Computed values

compound & symmetry & case & theory & remark & CBM depth below vacuum [eV] \\
\hline
marcasite-type OsTe$_{2}$ & - & (010)-oriented surface, 6.4 Å thick & DFT (PBEsol) & - & 4.74 \\
PbTe$_{2}$ (lead telluride) & Pa-3 & (001)-oriented surface, 7.6 Å thick & HSEsol & - & 3.41 \\
MgPbS2 & R-3m & (11-20) surface, 7.8 Å film & r²SCAN+rVV10 & - & 3.02 \\
MgCuP (magnesium copper phosphide) & P6$_{3}$mc & (11-20)-oriented surface, 9.9 Å thick & DFT (r2SCAN) & doubtful: the cells may differ in a second way, such as a distortion that only some of them made, so their differences needn't come from the stated change & 3.09 \\
intermetallic BaAgBi & P4/nmm & (100)-oriented surface, 7.5 Å thick & r²SCAN+D3(BJ)-ATM & - & 3.07 \\
Cd$_{2}$MgSSe$_{2}$ & Cmc2$_{1}$ & (100)-oriented surface, 6.3 Å thick & DFT (PBEsol) & - & 3.94 \\
CdZn$_{2}$Te$_{3}$ (cadmium zinc telluride) & Cmc2$_{1}$ & (100)-oriented surface, 19.7 Å thick & DFT (PBEsol) & - & 3.77 \\
Cd$_{5}$S$_{3}$Se$_{2}$ & Imm2 & (100)-oriented surface, 8.4 Å thick & PBEsol+D3(BJ) & - & 4.35 \\
BeSiSb$_{2}$ & I-42d & (110)-oriented surface, 10.2 Å thick & LAK & - & 4.54 \\
NaAgC$_{2}$ (sodium silver carbide) & P4/mmm & (110)-oriented surface, 15.8 Å thick & PBEsol+D3(BJ) & - & 3.88 \\
Ga$_{2}$In$_{3}$As$_{2}$Sb$_{3}$ & I-4m2 & (100)-oriented surface, 8.7 Å thick & HISS & - & 3.96 \\
Ca2MgS3 & Immm & (001) surface, 11.6 Å film & DFT (r2SCAN) & - & 1.47 \\
LaScO$_{3}$ (lanthanum scandium oxide) & P-6m2 & (11-20)-oriented surface, 14.8 Å thick & DFT-LDA & - & 4.42 \\
NaPrTiO4 & P4/nmm & (100) surface, 7.4 Å film & DFT (r2SCAN) & - & 2.11 \\
Sc2Ge2Se5 & Cm & (010) surface, 8.2 Å film & DFT (PBEsol) & - & 3.81 \\
Ga$_{4}$AlSb$_{5}$ (gallium aluminum antimonide) & I-4 & (100)-oriented surface, 4.8 Å thick & DFT (r2SCAN) & - & 4.35 \\
KLiTlSb & R3m & (11-20) surface, 9.4 Å film & DFT-LDA & - & 3.19 \\
SnPb$_{2}$STe$_{2}$ & P-3m1 & (11-20)-oriented surface, 4.4 Å thick & DFT-LDA & - & 3.71 \\
SnGe (tin germanide) & P6$_{3}$mc & (10-10)-oriented surface, H-terminated 7.5 Å slab & hybrid DFT (HSE06) & - & 3.54 \\
La2NBi & P4/nmm & (100) surface, 9.5 Å film & DFT (PBEsol) & - & 2.50 \\
tetragonal SnAg$_{2}$BeS$_{4}$ & I$\bar{4}$ & (100) face, slab thickness = 14.1 Å & DFT (r2SCAN) & - & 3.93 \\
Gd$_{2}$O$_{2}$Te & I4/mmm & (101)-oriented surface, 11.2 Å thick & hybrid DFT (HSE06) & - & 1.19 \\
SrMgZn$_{2}$F$_{8}$ (strontium magnesium zinc fluoride) & Cmmm & (010)-oriented surface, 10.6 Å thick & HLE17 & - & 3.59 \\
Ta2VO6 & P42/mnm & (100) surface, 9.5 Å film & DFT (r2SCAN) & not the ground state & 4.79 \\